r2SCAN meta-GGA run on Cs2TiIBr4Cl in I4mm finished: ρ = 4.023 g/cm³, mean NN distance = 2.810 angstrom, unit cell dimension a = 7.775 angstrom, unit cell dimension c = 10.87 angstrom, average Cl nearest-neighbor distance = 2.325 angstrom, average I nearest-neighbor distance = 2.811 angstrom
r2SCAN meta-GGA run on SnLaC in P4/nmm finished: N(E) within ~0.2 eV of E_F = 0.632 states/eV per atom, Drude ħω_p (rms average over x, y and z) = 5.001 eV, basal-plane Drude plasma energy ħω_p = 5.784 eV, Drude plasma energy ħω_p along the c axis = 2.850 eV, directionally averaged resistivity–mean free path product = 13.55 10⁻¹⁶ Ω m², basal-plane ρλ = 10.50 10⁻¹⁶ Ω m²
HSE06 hybrid DFT run on IrSbP in P2₁/c, (001) biaxial strain, ε = -1.5% finished: calculated bandgap = 1.35 eV
PET-OMat-S+D3(BJ) (machine-learned potential) run on Cd2Be2S3Se in R3m finished: single-crystal elastic constant C44 = 18.09 GPa, polycrystalline Poisson's ratio ν (Hill average) = 0.336, v_L (polycrystal) = 4.806 km/s, transverse acoustic velocity v_T in polycrystalline form = 2.389 km/s, Debye temperature (elastic) = 294.4 K
GW (G₀W₀@r²SCAN) run on TiZr₂HfO₈ in P-42m, (100) biaxial strain, ε = +0.5% finished: calculated bandgap = 5.36 eV
AM05+U+SOC run on Mn₂ZrO₆ in P-31m, under 10 GPa pressure (remark: not the ground state) finished: largest on-site spin moment = 3.005 μB, maximum absolute m_orb over all atomic sites = 0.020 μB
HSE06 hybrid DFT run on CuIrMg₄ in I422, under 10 GPa pressure finished: N(E) within ~0.2 eV of E_F = 0.132 states/eV per atom
r²SCAN+rVV10+SOC run on GaCu₂Zr in Fm-3m, -2.25% [111] uniaxial strain, lateral dimensions fixed finished: N(E) within ~0.2 eV of E_F = 0.274 states/eV per atom, Fermi-surface average of v_F = 7.981 10⁵ m/s, energy relative to the unstrained structure = 5.777 meV per atom, axial stress under uniaxial loading (tensile positive) = -5.985 GPa
r2SCAN meta-GGA run on GaB4As4Sb in I-4 finished: volume = 16.1 Å3/atom
DD-RSH-CAM+SOC run on NaLaOS in P4/nmm finished: calculated minimum vertical band gap = 4.877 eV
DFT (PBEsol) run on SnGe₂Se₆ in C2/c finished: calculated bandgap = 1.02 eV
HSEsol run on alpha-IrV, uniaxial strain ∥ [100]: -1.5% finished: N(E) within ~0.2 eV of E_F = 0.149 states/eV per atom, energy relative to the unstrained structure = 4.407 meV per atom, axial stress under uniaxial loading (tensile positive) = -7.279 GPa
r²SCAN+D3(BJ)-ATM run on GaAg₂BSSe₃ in P1 finished: lowest zone-center optical phonon frequency (negative if imaginary) = 34.01 1/cm, one-third of the trace of the high-frequency dielectric tensor = 7.637, long-wavelength refractive index n_∞ averaged over polarisation directions = 2.764
DD-PBE0 run on Cs4Pt2S2TeSe in Cm, at 6 GPa finished: calculated bandgap = 2.13 eV
r²SCAN+SOC run on WNb4 in C2/m finished: N(E) within ~0.2 eV of E_F = 1.145 states/eV per atom
optB88-vdW run on Ga₂Al₃CoSc₃ in P-62m finished: N(E) within ~0.2 eV of E_F = 0.416 states/eV per atom